Simulation summary

| crystal | case | theory | remark | maximum Gibbs energy rise from the reactants or any minimum to a later transition state at 25 °C [kJ/mol] | lg(k/s⁻¹) per bond from Eyring theory at 25 °C and c(etchant) = 1 mol/L |
|---|---|---|---|---|---|
| NH3-assisted hydrolysis of the B-O bond in B(OH)F-OSi(OH)3 (a borosilicate glass cluster model) in aqueous solution | associative pathway, 3 additional explicit waters, etchant concentration 1 mol/L | r2SCAN-D4/SMD//B3LYP-D4 | this method missed its lab check | 48.2 | 4.4 |